Q: What does RPBE at r2SCAN's lattice give for a nearest-neighbor Be_Ga–V_Ga pair in gallium arsenide (charge state -1, Cs symmetry) (remark: the ground state's spin is unsure)?
A: The Be–As separation averaged over 4 neighbours of the defect's beryllium atom (64-site supercell, single-k-point sampling) is 2.288 Å.

Task: estimate the HSE06 at r2SCAN's lattice result for the point defect Be_Ga in CuAu-I ordered InGaAs2 (P-4m2) (In and Ga on alternate (001) planes (real alloy largely random), charge state -1, D2d symmetry).
Answer: Be–As separation averaged over 4 neighbours of the defect's beryllium atom (64-site supercell, single-k-point sampling) 2.324 Å